Simulation summary

At the r²SCAN level, carbon on the aluminum site complexed with an oxygen self-interstitial in α-aluminium oxide (charge -1, C1 symmetry, local vibrational mode: the 2nd highest of 3, mainly a stretch of O-C) (remark: its lab check passed, but had no case like this) shows an isotope shift of the harmonic wavenumber (¹³C in place of ¹²C at the defect's C) of -25.1 cm-1, an isotope shift of the harmonic wavenumber (¹⁸O in place of ¹⁶O at the defect's O) of -3.1 cm-1 and an isotope shift of the harmonic wavenumber (¹⁸O in place of ¹⁶O at an O 1.34 Å from the defect's C) of -21.5 cm-1.
At the r²SCAN level, carbon on the oxygen site complexed with indium on the hafnium site in monoclinic hafnium dioxide (charge +3, at a 3-fold site of O, C1 symmetry, local vibrational mode: the 3rd highest of 3) (remark: its lab check passed, but had no case like this; the structure may be metastable in r2SCAN) shows an isotope shift of the harmonic wavenumber (¹³C in place of ¹²C at the defect's C) of -17.6 cm-1.
According to r²SCAN, substitutional boron complexed with an interstitial nickel atom in Si (silicon) (charge -1, C3v symmetry, local vibrational mode: the only one found about its light atoms) (remark: further local modes may be missing) has an isotope shift of the harmonic wavenumber (¹⁰B in place of ¹¹B at the defect's B) of 32.5 cm-1 and an isotope shift of the harmonic wavenumber (³⁰Si in place of ²⁸Si at a Si 2.03 Å from the defect's B) of -2.2 cm-1.
According to r²SCAN, a vacancy on the gallium sublattice complexed with an interstitial hydrogen atom in InGaZnO<sub>4</sub> (IGZO) (P2/m) (Ga and Zn ordered in rows, charge -2, Cs symmetry, local vibrational mode: the 3rd highest of 3, a bend or wag of H across its bond to O) has an isotope shift of the harmonic wavenumber (¹⁸O in place of ¹⁶O at an O 0.98 Å from the defect's H) of -4.4 cm-1.